{"formula": "Sn2Cd3S2Te3", "sg": "R-3m", "xc": "rVV10", "remark": "doubtful: it includes the strain energy of another functional's geometry", "heat of formation [eV/atom]": -0.4}
{"formula": "KNaTiF6", "sg": "P312", "case": "(10-10) plane strained biaxially by +2%", "xc": "GW (G₀W₀@r2SCAN)", "calculated direct band gap [eV]": 9.933}
{"formula": "CsAuZnSe2", "sg": "Cmme", "xc": "PBEsol", "average volume per atom [Å³ per atom]": 28}
{"formula": "Rb2TiBr4I2", "sg": "C2/m", "xc": "HSE06", "calculated direct band gap [eV]": 2.408}
{"formula": "Sr2CuZn", "sg": "R3m", "xc": "r²SCAN", "density [g/cm³]": 3.849, "mean nearest-neighbour (NN) spacing [angstrom]": 2.887, "a-axis length [angstrom]": 4.355, "c [angstrom]": 23.97, "mean distance between the copper site and the 3 closest atoms [angstrom]": 2.514}
{"formula": "AuCu6Si", "sg": "P-6m2", "xc": "PET-MAD-S 1.6 (machine-learned potential)", "incompressibility [GPa]": 148}
{"formula": "magnesium sesquicarbide (Mg2C3)", "sg": "C2/m", "case": "(100) plane strained biaxially by -1.5%", "xc": "PBEsol", "strain energy [meV/atom]": 2.353, "mean in-plane stress σ∥ (positive = tensile) [GPa]": -2.391}
{"formula": "ScTa2Ru3", "sg": "P4/mmm", "case": "lattice fixed to that of LaTa2Ru3", "xc": "HISS", "density of states within about 0.2 eV of the Fermi energy [states/eV per atom]": 0.497}
{"formula": "CsCl-type LiPd", "sg": "Pm-3m", "xc": "r²SCAN", "remark": "without LO-TO splitting", "highest Γ-point phonon frequency [cm⁻¹]": 377}
{"formula": "Ti2TaGe3", "sg": "P2/m", "xc": "PBEsol", "mean distance between the germanium site and the 12 closest atoms [angstrom]": 2.813}
{"formula": "Sr2HfZrO6", "sg": "Cm", "xc": "SCAN+rVV10", "remark": "doubtful", "direction-averaged hole mass mh (harmonic mean) [m_0]": 2.893}
{"formula": "Ge2SnS4", "sg": "C2/m", "xc": "PBEsol", "elastic Debye temperature θD [K]": 220.8}